Calculated properties

A neutral hafnium vacancy (site 3 of 3) in Hf6C5 in R-3m (33-atom cell) was studied in HSE12s, where its electronic DOS in a window of about ±0.4 eV centered on the Fermi energy equals 0.277 states/eV per atom.
In substituting for Ge in La2Ni2GeAs in P-6m2 (1 in 4) was studied in PBEsol, where its electronic DOS in a window of about ±0.4 eV centered on the Fermi energy equals 0.731 states/eV per atom.
Sr2AuAg3Al4 in C222 was studied in HSE06, where its electronic DOS in a window of about ±0.4 eV centered on the Fermi energy equals 0.402 states/eV per atom.
Within LDA, Fe substituting for V in B2 VRu in Pm-3m (25% Fe) is found to have an electronic DOS in a window of about ±0.4 eV centered on the Fermi energy of 1.317 states/eV per atom, a spin polarisation near the Fermi level of -20.35 %, a total spin magnetic moment of the cell of 2.203 Bohr magnetons and a largest on-site spin moment of 2.082 Bohr magnetons.